Computed values

| compound | space group | case | functional | remark | result |
|---|---|---|---|---|---|
| pristine bixbyite-type In2O3(111) | - | F atom (in F5W; bonded to W; F-W 1.83 Å; one of 2 alike) of reacted WF6 (split into F5W (on In and O) and F (on In)), surface concentration Γ = 0.56 nm⁻² | r²SCAN on r²SCAN+rVV10 geometries | other products may be lower | net Bader charge of the fluorine atom in the ground state -0.57 e |
| product complex of the gas-phase protolysis Ir(EtCp)(CO)2 + HI → IrI(CO)2 + EtCpH | - | singlet; EtCpH: 1-ethylcyclopentadiene | ωB97X-D3(BJ) | - | length of the Ir–C bond that is cleaved in the reaction 2.15 Å; Ir-C MBO (bond broken on reaction) 2.19; length of the H–I bond that is cleaved in the reaction 2.99 Å; H-I MBO (bond broken on reaction) 0.00; r(Ir–I) for the bond made in the reaction 2.68 Å; Ir–I Mayer BO (bond made in the reaction) 0.72 |
| one adsorbed Ta atom on a (110)-oriented Cu substrate compressed by 3% along both in-plane directions | - | - | transition-state theory on r²SCAN+rVV10 | not checked against measurements; the adatom is metastable, as it's lower once it enters or rearranges the surface; the adatom is partly embedded, or the surface buckles under it | single-path hopping rate in the second most favorable direction at 25 °C 2.8e-31 s⁻¹; single-path hopping rate in the second most favorable direction at 100 °C 1.4e-22 s⁻¹; single-path hopping rate in the second most favorable direction at 250 °C 1.2e-12 s⁻¹; single-path hopping rate in the second most favorable direction at 400 °C 3.6e-07 s⁻¹ |
| hafnon (HfO4Si) | - | N replacing O paired with F replacing O (N(O)–F(O)), q = -1, S = 1/2, approximate Cs symmetry | DD-PBE0 on HSE06 geometries | this charge is never the stable one | total spin population on the F atoms 0.00 electrons; total spin population on the Hf atoms 0.05 electrons; total spin population on the N atoms 0.07 electrons; total spin population on the O atoms 0.33 electrons; total spin population on the Si atoms 0.54 electrons |
| cubic BN | - | Co hopping between interstitial positions, path: the lowest for long-range travel, charge +1 | DFT-PBEsol | not checked against measurements | diffusion energy barrier 1.33 eV |
| cubic O3Y2 | - | O interstitial paired with the H interstitial (O(i)–H(i)), charge +1, C1 symmetry, local vibrational mode: the 4th highest of 4, a bend or wag of H across its bond to O | DFT-r2SCAN | the structure may be metastable in r2SCAN | proportion of the vibrational mode's kinetic energy localised on the hydrogen of the defect 0.94; mode kinetic energy fraction on O at 0.99 Å from the defect's H 0.03; angle between ⟨110⟩ and the displacement of the defect H atom 2 ° |
| 4H-CSi | - | Cl replacing C paired with As replacing Si (Cl(C)–As(Si)), at the h site of Si and the k site of C, spin moment 1 μB in charge state +3 and 0 μB in charge state +2 | HISS | the pair isn't bound at some charges; such barriers missed their lab check, and real ones can be far lower | hole capture barrier Eb (classical, CCD, initial charge state q = +2) 0.18 eV; Marcus barrier for hole capture in charge state +2 0.16 eV |
| Mg substituting for Al at the Σ5 (310)[001] symmetric tilt grain boundary in L12 Al3Sc | - | 0.95 solute atoms per nm² | PBEsol + Landauer transport | the same calculation in r2SCAN missed its lab check on pure metals' clean boundaries; may not be converged | ΔγGB (specific resistance change from the clean GB) 0 fΩ m²; area-specific resistance 1.76 fΩ m²; mean electron reflection probability 50.5 %; area-normalised Landauer conductance, G/A 0.2877 ×10¹⁵ S/m² |
| InGaZnO4 (R3m) with Se on 1.56% of the O sites (7.7×10²⁰ cm⁻³) | - | crystal with Ga and Zn in separate layers, periodic array of neutral dopants, site beside 1 Ga and 3 Zn, at the undoped r2SCAN lattice, site symmetry 3m, no spin-orbit coupling | LAK on r²SCAN geometries | not checked against measurements; another form is close in energy, and other methods may prefer it | number of free charge carriers in the host bands per impurity atom 0.00 |
| diamond (C) | - | substitutional Ge paired with substitutional Be (Ge(C)–Be(C)), minimum-energy configuration at every charge state | DD-r²SCAN | the pair may not be bound | lowest eigenvalue of the elastic dipole tensor in charge state -2, with the Fermi level at the VBM (positive for lattice expansion) 39.7 eV; intermediate principal value of the force dipole tensor (elastic dipole, positive for dilation of the crystal) in the -2 charge state, EF at the valence band top 43.3 eV; elastic dipole tensor, max. principal value (q = -2, EF at VBM, > 0 for expansion) 43.3 eV |
| NiCp(NO) adsorbed on Al-terminated NiAl(100) | - | - | optB88-vdW//rev-vdW-DF2 | the same calculation in rev-vdW-DF2 missed its lab check; an adsorbate's ring lies on the surface, and has nearly left its metal | adsorption energy ΔE_ads (exothermic negative) -4.04 eV; ΔE_form, energy zero set by solid Ni and CH4, NH3, H2O and H2 gases 5.09 eV |
| interstitially incorporated W in amorphous Zr2Al2O7 | - | defect charge +4, EF at mid-gap, mean over cells (lowest-energy site in each) | HSE06 on r²SCAN geometries | not checked against measurements; a learned potential made the glass | dissolution energy with respect to a free W atom -6.77 eV |
| gas-phase ligand exchange Ti(CH3)CpCl2 + Al(CH3)3 → Ti(CH3)2CpCl + Al(CH3)2Cl | - | - | ωB97X-D3(BJ) | - | ΔS_rxn at 298 K and 1 bar 10.0 J/(mol K); change in zero-point energy on reaction -1.3 kJ/mol |
| ordered Hf0.5Zr0.5O2 | Pc | O monovacancy paired with Sc replacing Hf (V(O)–Sc(Hf)), at an O site coordinated by 2 Hf and 1 Zr (mean distance 2.11 Å), magnetic moment 1 μB in charge state +2 and 0 μB in charge state +1 | DD-r²SCAN | such values missed their lab check | photon energy of vertical emission on electron capture at charge +2, if radiative 4.11 eV |
| wurtzite ZnO | P63mc | Co on Zn's site, net spin 4 μB at charge +1 and 3 μB at charge 0 | DFT-r2SCAN | such values missed their lab check | effective vibrational energy ħΩ of the charge +1 state along the +1/0 configuration coordinate 53 meV; structural relaxation energy of the q = 0 state from the atomic positions of the q = +1 state 0.68 eV; Huang-Rhys parameter for charge state 0, from the relaxed geometry of charge state +1 12; effective vibrational energy ħΩ of the charge 0 state along the +1/0 configuration coordinate 51 meV |
| a-InGaZnO4 (cooling rate 3 K/ps) | - | Ga atom (bonded to 4 O; to 5 O without the defect; 2.41 Å from the defect) at interstitial H (charge +1; as a hydroxyl; nearest metals Ga at 2.4 Å, Zn at 2.5 Å, In at 2.6 Å, In at 3.1 Å and Zn at 3.1 Å) | DFT-r2SCAN | such values missed their lab check; a learned potential made the glass | nuclear quadrupole coupling constant C_Q of ⁷¹Ga 25.4 MHz; quadrupolar asymmetry 0.32 |
| Zn_Si point defect close to the interface of amorphous SiO2 on amorphous InGaZnO4 | - | 0.5 Å deep in the a-SiO2 layer measured from interface 2, bonded to 4 O | DFT-HSE06 | one site in one model; includes a wider rearrangement of the stack; involves a charge at which the stack's own anions bond to each other; not converged with the cell's size; this method missed its lab check; includes rebonding | ΔQ (0/-1) 32.6 amu^½ Å |
| aqueous-phase scission of the niobium–oxygen bond in NbO(OH)2-ONbO(OH)2 (a molecular model for Nb2O5) by H2O2 (whose oxygen–oxygen bond stays intact) | - | plus 3 explicit H2O, etchant conc. 1 M, route beginning with attachment of the incoming group to the metal | LC-ωPBE-D3(BJ)/SMD//B3LYP-D4 | this method missed its lab check; includes the metal's uptake of water; the metal may hold too few waters; forms with a further bridge, which can be much lower, were left out | G_rel of the reactant complex (RC) at 25 °C, with the infinitely separated reactants set to zero -16.6 kJ/mol; ΔG(IM2) relative to isolated reactants (bond unbroken, new metal-bound group other than H₂O, T = 25 °C) -18.6 kJ/mol; G(TS3, H transfer) − G(isolated reactants) at 25 °C -16.5 kJ/mol |
| amorphous oxide of In and Zn in the atomic ratio 5:1 | - | O atom (bonded to 3 In; 3.87 Å from the defect) at interstitial H (charge -1; as H on metal; nearest metals In at 1.8 Å, In at 2.2 Å, In at 2.8 Å, In at 3.0 Å and In at 3.3 Å) | HSE06 on r²SCAN geometries | such values missed their lab check; a learned potential made the glass; the structure isn't a minimum in HSE06; usually not the lowest form at this charge | ¹⁷O QCC (C_Q) 5.85 MHz |
| bond scission of adsorbed CH3CHO that gives CH3CO* and H* on platinum (111) | - | - | r²SCAN+rVV10//rev-vdW-DF2 | the same calculation in rev-vdW-DF2 missed its lab check | Ea from the adsorbed reactant 0.14 eV; apparent activation barrier, referenced to the gas-phase reactant -0.78 eV |
| single Hf atom on freestanding 1H-MoTe2 monolayer with an Te divacancy formed by removing the top and bottom Te atoms of one column | - | - | rev-vdW-DF2 on r²SCAN+rVV10 geometries | not checked against measurements; the saddle is unconfirmed; leaving the opening costs more; at its deepest site the atom has taken the place of one Mo, which it pushed off | permeation barrier across the sheet, referenced to the lowest-energy site 0.82 eV |
| Fe on In's site near the interface of amorphous HfO2 on amorphous In3GaZn2O8 | - | 0.7 Å into the amorphous In3GaZn2O8 from interface 2, at a site bonded to 6 O | DFT-r2SCAN | one site in one model; one charge is only metastable; the glass itself may hold the carrier; includes a wider rearrangement of the stack; not converged with the cell's size | +2/+1 trap level above the valence band edge of amorphous In3GaZn2O8 -0.03 eV |
| α-cristobalite SiO2(101) at a hydroxyl coverage of 4.9 nm⁻² (one OH per silanol Si) | - | reaction O-H* + SiH3(NsBu2) → O-SiH2(NsBu2)* + H2 (first ligand exchange; NsBu2 = di-sec-butylamido), lateral cell size 1.63 nm² | HSE06-D3(BJ)//r²SCAN+rVV10 with a ωB97M-V cluster correction | not checked against measurements | reactant Ead (negative for exothermic adsorption) -0.79 eV; ΔE_rxn (separated reactants → separated products) -1.53 eV; reaction energy from isolated reactants to adsorbed products (before desorption) -1.62 eV; desorption energy E_des of the gaseous product 0.09 eV |
| hydrogenated a-SiC containing 42 atom % H (Si40C44H60 supercell) | - | reaction Si-Si + HBr → Si-Br + H-Si of one molecule with one Si-Si bond, one representative bond, r = 2.39 Å, attacked atom Si (neighbors H ×1, C ×2, Si ×1), leaving atom Si (neighbors C ×2, Si ×2, angles to the bond 95°/115°/130°) | r²SCAN+rVV10 | the glass is a bond-switching model | ΔZPE of the pre-reaction complex (vs. free molecule + bare glass) 0.06 eV; ZPVE contribution to the reaction energy ΔEr (w.r.t. the gas-phase reactant and guest-free glass) 0.10 eV |
| tetragonal P42/nmc HfO2 with La substituting 12.5% of the cation sites and charge-compensating vacancies on 3.12% of the O sites | - | εxx = εyy = +2% referred to the polar phase's (001) plane, this phase's own lowest-energy orientation, one SQS realization, Hf28La4O62 | HSE06 on r²SCAN+rVV10 geometries | not checked against measurements; the polar phase is strongly distorted; the tetragonal cell is distorted, and is tetragonal only on average | shift of the highest occupied level from its position in the polar Pca2_1 film, using anion alignment -0.01 eV; CBM position referenced to the CBM of the polar Pca21 film, using anion alignment 0.30 eV |
| amorphous oxide of In and Ga in the atomic ratio 1:2 | - | Ga atom (bonded to 4 O; 3.70 Å from the defect) at an O vacancy holding two H (charge 0; as two H on metals; the missing O was bonded to 3 Ga; nearest metals Ga at 1.9 Å, Ga at 2.3 Å, Ga at 2.7 Å, Ga at 3.0 Å and Ga at 3.3 Å) | HSE06 on r²SCAN geometries | such values missed their lab check; a learned potential made the glass; includes a lasting rearrangement of the glass | nuclear quadrupole coupling constant C_Q of ⁷¹Ga -14.8 MHz |
| TiN(111) slab capped by a complete layer of NH in place of the next N plane | - | surface Ti atom (bonded to 3 N, and to O of the adsorbate; 0.7 Å above the adsorbate-free surface's top heavy atom) beside intact adsorbed OH, surface concentration Γ = 1.08 nm⁻² | PBEsol ΔSCF on r²SCAN+rVV10 geometries | its lab check passed, but had no case like this; an idealized termination; its calibration, in a metal, may not carry over; a bond of the surface opens | BE(Ti 2p3/2) relative to the Fermi edge with single-line experimental calibration 455.62 eV |
| NH2- and H-covered (10-10) face of GaN (one NH2 on each topmost gallium, one H on each topmost nitrogen) | - | etch step *Ga + *NH2 + HF(g) + H2O(g) → *Ga-F + H2O(g) + NH3(g) (HF turning NH2 into NH3, with H2O as the proton's relay), 0.99 nm² slab model | HSE06-D3(BJ)//r²SCAN+rVV10 | not checked against measurements | ΔE_ads of the co-adsorbed reactant pair (negative if favorable) -1.45 eV; ΔE (separated reactants → separated products) -0.69 eV; rxn energy (sep. reactants → sep. products, best site found) -0.84 eV; reaction energy from separated reactants to adsorbed products -1.16 eV |
| CuInP2S6-type CuLaP2Se6 monolayer | - | upward dipole, relaxed starting from a polar structure | HSE06 on r²SCAN+rVV10 geometries | not checked against measurements; another form is lower than the polar one | out-of-plane 2D polarization (positive upward) 0.140 pC/m; electrostatic potential difference (top vacuum minus bottom vacuum) 0.016 V |
| the reactant complex of the gas-phase protolysis BCl(OH)2 + H2O → B(OH)3 + HCl | - | singlet | r²SCAN-D4//ωB97X-D3(BJ) | not checked against measurements | relative enthalpy at 298 K (vs. separated reactants) -30.7 kJ/mol |
| corundum (Al2O3) | - | F replacing O paired with C replacing Al (F(O)–C(Al)), charge +1, spin 1/2, about C1 symmetry, nucleus: Al with 6 O at 1.77 to 2.15 Å, 3.12 Å from the atom with the most spin | DFT-HSE06 | the isotropic part lacks core polarization | isotropic hyperfine parameter a for ²⁷Al 15.1 MHz; ²⁷Al dipolar hyperfine coupling b (A∥ = a_iso + 2b) 1.45 MHz |
| clean ZrN(100) surface after uptake of 2.4 Cl atoms/nm² | - | removal of one surface atom as ZrCl(g), A = 0.84 nm² per surface cell | RPBE//r²SCAN+rVV10 | not checked against measurements; an upper bound | lowest-energy removal cost among the sites examined, any ligands taken off the surface 7.42 eV |